Q: What does PBE give for the (110) surface of rock-salt ZrN (space group Fm-3m) (4.9 Å film)?
A: The DOS near EF (about ±0.2 eV) is 0.627 states/eV per atom.

Q: What does PBE give for BeAl2O4 (space group P21/m)?
A: The me* is 0.43 m₀.

Q: What does PBE give for the O_i (q = 0) defect in paramelaconite (Cu4O3) (28 atoms/cell)?
A: The DOS near EF (about ±0.4 eV) is 0.533 states/eV per atom, the spin polarization near EF is 1.36 % and the maximum site-projected spin moment is 0.321 Bohr magnetons.

Q: What does LDA give for TlVC2 (space group R3m)?
A: The volume is 14.0 Å3/atom.

Q: What does PBE+D2 give for a two-dimensional (2D) nanosheet of Ge1 Sb2 Se2 Te2 (space group R3m) (1-layer) (remark: doubtful)?
A: The EA is 5.01 eV.

Task: estimate the r2SCAN result for the V_W (q = 0) defect in Mo1 N3 W2 (space group R32) (24 atoms/cell).
Answer: average outward displacement of the defect's nearest neighbors 0.067 Å and greatest distance moved by any host atom 0.079 Å

Q: What does PET-OMat-S (machine-learned potential) give for Cd1 Pb2 Se5 Sn1 Zn1 (space group Cm) (remark: doubtful: the cell and its end members may not have kept one structure)?
A: The formation energy referenced to the Cm phases of Pb3CdZnSe5 and Sn3CdZnSe5 is 2.201 meV atom⁻¹.

Task: estimate the LDA+SOC result for a two-dimensional (2D) nanosheet of Bi2 Sb2 Se3 Te3.
Answer: calculated E_gap 0.17 eV

Task: estimate the PBEsol result for Al2 B3 Ga1 In2 P8 (space group Pm).
Answer: volume 17.7 Å3/atom

Task: estimate the BLYP result for a two-dimensional (2D) nanosheet of ordered Sn0.75Ge0.25O (remark: doubtful: it includes the strain energy of another functional's geometry).
Answer: alloy formation energy referenced to the corresponding SnO and GeO sheets 37.10 meV atom⁻¹

Q: What does PET-MAD-S 1.6+D3(BJ) (machine-learned potential) give for a two-dimensional (2D) nanosheet of S1 Sb6 Se4 Te4 (space group Cm) (1-layer)?
A: The formation energy is -0.17 eV per atom.

Task: estimate the r2SCAN result for the Ge4 Nb1 Ti1(010) surface (space group Amm2) (7.4-Å-thick slab).
Answer: work function 4.59 eV

Task: estimate the PBEsol result for Al1 Ga1 In3 N8 Sc1 Y2 (space group Cm).
Answer: me* 0.37 m₀

Q: What does r2SCAN give for beta-LiAlO2?
A: The directionally averaged hole effective mass (harmonic mean) is 2.969 m₀.

Q: What does PBEsol give for the O_i (q = 0) defect in C2 Nb1 Sc1 (space group R-3m) (28-atom supercell, referenced to the pure elements)?
A: The energy of formation is 0.28 eV.

Task: estimate the r2SCAN result for Hg substituting for Ga in PtGa (space group P213) (1 in 16) (remark: doubtful).
Answer: DOS near EF (about ±0.4 eV) 0.269 states/eV per atom